Computed values

OFR2 gives Ti substituting for Y in Y3MoO6 (space group R-3) (16.7% Ti) (remark: doubtful: the moment doesn't fit the electron count, so bands are partly filled on this k-mesh) a calculated largest energy gap near the Fermi level of 2.459 eV and a calculated energy gap between occupied and unoccupied states of 0.000 eV.